Calculated properties

Within r²SCAN, monoclinic Cd4Cu2S5O (C2/m, #12) (at 10 GPa) is found to have an average volume per atom of 16.5 Å³ per atom.